CoRh (space group Pnma, No. 62)
functional: DFT-r2SCAN
net moment: 1.46 μB/atom